Calculated properties

HfTiNi8 (space group P4/m) by HSE06 => elastic Debye temperature θ_D 347.6 K